Calculated properties

When a neutral Se self-interstitial (Seᵢ) in orthorhombic Cd₄SSe₃ (#38) (32-atom supercell) is calculated with DFT (r2SCAN), the largest shift of a host atom is 1.135 Å.
We ran DFT (r2SCAN) on a neutral O interstitial (Oᵢ) in hexagonal AlGaTi₄N₂ (#187) (32-atom supercell) and found that its largest shift of a host atom is 0.334 Å.
We ran DFT (r2SCAN) on a neutral C interstitial (Cᵢ) in orthorhombic ZnLa₃O (#74) (30-atom supercell) (remark: doubtful: the cell, or its vacuum, may be too small for this result) and found that its largest shift of a host atom is 0.741 Å.
When a neutral H interstitial in Sc4IrNi2 (R-3m) (28-atom cell) is calculated with DFT (r2SCAN), the largest shift of a host atom is 0.067 Å.
When a neutral missing Ga atom (v_Ga) (next to 2 Ga) in triclinic AlGa₃La₃ (#2) (28-atom supercell) is calculated with DFT (r2SCAN), the largest shift of a host atom is 0.217 Å.
When a neutral Y interstitial in YCu6O8Cl (Fm-3m) (32-atom cell) is calculated with DFT (r2SCAN), the largest shift of a host atom is 1.859 Å.
We ran DFT (r2SCAN) on a neutral B interstitial (Bᵢ) in triclinic Cu₂PdPt₈ (#2) (33-atom supercell) and found that its largest shift of a host atom is 0.141 Å.
We ran DFT (r2SCAN) on a neutral Li interstitial in ZnAl2SnN4 (Pm) (32-atom cell) and found that its largest shift of a host atom is 0.233 Å.
When a neutral O interstitial (Oᵢ) in monoclinic AlMo₆Ti (#12) (24-atom supercell) is calculated with DFT (r2SCAN), the largest shift of a host atom is 0.382 Å.
When a neutral Zn self-interstitial (Znᵢ) in tetragonal GaZnZr₄ (#97) (24-atom supercell) is calculated with DFT (r2SCAN), the largest shift of a host atom is 0.459 Å.
We ran DFT (r2SCAN) on a neutral H interstitial in Sr2Pd4P3Sb (P-4m2) (30-atom cell) and found that its largest shift of a host atom is 0.518 Å.
We ran r2SCAN+rVV10 on a neutral Te self-interstitial (Teᵢ) in trigonal GeBi₂Sb₂Te₇ (#164) (36-atom supercell) and found that its largest shift of a host atom is 1.082 Å.